{"compound": "Mg2CrSO8", "space_group": "Amm2", "method": "CHGNet 0.3.0 (machine-learned potential)", "volume [Å³/atom]": 12}
{"compound": "tetragonal ordered Ta₀.₅Nb₀.₅C", "space_group": "P4/mmm, #123", "method": "PBEsol", "volume [Å³/atom]": 11}
{"compound": "monoclinic Co1 Fe1 Ge1 Si1", "space_group": "P2₁, #4", "system": "+1.5% equibiaxial strain in (001)", "method": "PET-OMat-S (machine-learned potential)", "volume [Å³/atom]": 12}
{"compound": "tetragonal Bi1 K2 O6 Ta1", "space_group": "P4/mmm, #123", "method": "LDA", "volume [Å³/atom]": 13}